Simulation summary

Task: estimate the DFT (r2SCAN) result for Sr2MgAg2 in C2/c.
Answer: 400–700 nm absorption cross section per volume of a sphere in water in the small-particle limit 41 μm²/μm³ and 700–1350 nm absorption cross section per volume of a sphere in water in the small-particle limit 4.1 μm²/μm³